Crystal & Symmetry & System & Theory & Result \\
\hline
Cu2 Na2 O6 Te1 & #12 & at a temperature of 600 K & DFT (r2SCAN) & lattice thermal conductivity (a) 3.0 W/(m K); lattice thermal conductivity (b) 5.1 W/(m K); lattice thermal conductivity (c) 2.0 W/(m K) \\
Cu2ZrTeSeS & C2/m & - & DFT (r2SCAN) & static dielectric constant 14.6 \\
double perovskite NaLa$_2$IrO$_6$ & - & - & DFT (r2SCAN) & rms displacement at 298 K (Na, a) 0.093 Å; rms displacement at 298 K (Na, b) 0.088 Å; rms displacement at 298 K (Na, c) 0.084 Å; rms displacement at 298 K (La, a) 0.086 Å; rms displacement at 298 K (La, b) 0.078 Å; rms displacement at 298 K (La, c) 0.083 Å \\
Cs1 Ge4 Li12 Na3 O16 & #87 & free holes & HSE06+SOC & highest power factor over relaxation time (300 K) 8.0 ×10¹⁰ W/(m K² s); highest power factor over relaxation time (600 K) 10 ×10¹⁰ W/(m K² s); highest power factor over relaxation time (900 K) 12 ×10¹⁰ W/(m K² s) \\